DFT results

[hybrid DFT (HSE06)] AlN, substitutional Sr impurity at the Al site (Sr_Al), charge +2, spin 3/2, about Cs symmetry, nucleus: Al with 4 N at 1.85 to 1.94 Å, 1.94 Å from the atom with the most spin, mean of 2 alike (remark: the ground state is unsure): quadrupole coupling eQVzz/h of ²⁷Al = 9.75 MHz, field-gradient asymmetry η = 0.51, net spin on the atom (in its Voronoi cell) = -0.001 electrons, net s spin on the atom (in its PAW sphere) = -0.002 electrons, net p spin on the atom (in its PAW sphere) = -0.005 electrons, net d spin on the atom (in its PAW sphere) = 0.003 electrons
[DFT (r2SCAN)] amorphous indium gallium zinc oxide with an atomic ratio of In:Ga:Zn = 5:1:3, In atom (bonded to 6 O; 2.49 Å from the defect) at interstitial H (charge +1; as a hydroxyl; nearest metals In at 2.5 Å, In at 2.6 Å, Zn at 2.6 Å, In at 2.7 Å and Zn at 2.7 Å) (remark: not checked against measurements; a learned potential made the glass; without the cell's charged background, about 0.2 eV higher per unit of positive charge; with the core hole its sign may differ): initial-state In 1s binding-energy shift (relative to its element's mean in the defect-free film) = -0.05 eV, initial-state In 1s binding-energy shift (relative to the same atom without the defect) = -0.08 eV
[hybrid DFT (HSE06)] ordered ZnSe0.25S0.75 (P-43m, cubic), substitutional Br impurity at the S site (Br_S), ordered compound, μ_i set to the pure elements (remark: not checked against measurements): formation energy with Fermi level in mid gap = 0.51 eV, most stable charge with Fermi level in mid gap = 1 e, formation energy with Fermi level at valence band top (charge +1) = -1.01 eV
[hybrid DFT (HSE06)] theta-Al2O3 (C2/m), vacancy of O next to interstitial H, charge 0, spin 1/2, on the O site with 3 Al at a mean 1.79 Å, about Cs symmetry, nucleus: Al with 1 H at 1.72 Å and 5 O at 1.85 to 2.01 Å, 3.37 Å from the atom with the most spin (remark: this charge is never the stable one; the isotropic part lacks core polarization): principal ²⁷Al hyperfine value (smallest in size) = 224 MHz, principal ²⁷Al hyperfine value (middle in size) = 224 MHz, principal ²⁷Al hyperfine value (largest in size) = 266 MHz
[LAK on r2SCAN geometries] amorphous In-Ga oxide (In:Ga = 1:5), O atom (bonded to 1 In and 2 Ga at 1.82 to 2.14 Å), defect-free, quenched sample 8 (remark: such values missed their lab check; a learned potential made the glass): quadrupole coupling C_Q of ¹⁷O = 4.94 MHz
[r2SCAN-D4/SMD//B3LYP-D4 with no outer waters] the aqueous equilibrium [Co(H2O)6]²⁺ + C7H4O3²⁻ ⇌ [Co(C7H4O3)(H2O)4] + 2 H2O, ligand, in any protonation state: salicylate (remark: the same calculation in ωB97M-V/SMD missed its lab check; the method's mean absolute error on like measurements is 10.1 log units): log10 of the binding constant at 25 °C = 20.3
[LAK on r2SCAN geometries] amorphous In-Ga-Zn oxide (In:Ga:Zn = 1:1:2), O atom (bonded to 2 In and 2 Zn; 2.41 Å from the defect) at an O vacancy (charge +2; the missing O was bonded to 1 In and 2 Zn; nearest metals Zn at 2.0 Å, Zn at 2.4 Å, In at 2.7 Å, Ga at 3.1 Å and Ga at 3.5 Å) (remark: such values missed their lab check; a learned potential made the glass): quadrupole coupling C_Q of ¹⁷O = -2.06 MHz
[DFT-LDA] wurtzite Zn0.67Mg0.33O with Ti on 4.17% of the cation sites and compensating vacancies on 4.17% of the cation sites, stress-free, one quasi-random Zn28Mg16Ti2O48 cell, single domain (remark: the same calculation in r2SCAN+rVV10 missed its lab check): piezoelectric constant d33 = 38.1 pm/V, piezoelectric constant d31 = -13.7 pm/V, piezoelectric constant d15 = -10.1 pm/V, piezoelectric constant d33,f of a clamped film (along c) = 16.18 pm/V